[r²SCAN on HSE06 geometries] m-zirconia, Ru substitutional on Zr, charge 0, spin 1, about C1 symmetry, nucleus: Zr with 7 O at 2.05 to 2.26 Å, 3.17 Å from the atom with the most spin (remark: not checked against measurements): e²qQ/h (⁹¹Zr) = -22.2 MHz
[r²SCAN on HSE06 geometries] HfZrO₄ (HZO) in Pc, #7, H in an interstitial position paired with an Y substitutional on Hf, polar orthorhombic phase, Hf and Zr in alternate (001) planes, charge +1, spin 1/2, about C1 symmetry, nucleus: Zr with 7 O at 2.06 to 2.24 Å, 2.16 Å from the atom with the most spin: e²qQ/h (⁹¹Zr) = 30.7 MHz, Voronoi spin population of the atom = -0.019 electrons